Crystal, Case, Functional, Remark, Lattice thermal conductivity at 200 K [W/(m K)], Lattice thermal conductivity at 400 K [W/(m K)], Lattice thermal conductivity at 600 K [W/(m K)]
diamond-cubic germanium, "point defect N_Ge, charge -1, no free-carrier scattering, 1e20 defects/cm³", r2SCAN + T-matrix and Boltzmann transport, this method missed its lab check on dopants that give free carriers; sensitive to a small gap between the defect's levels, 59.0, 32.9, 22.8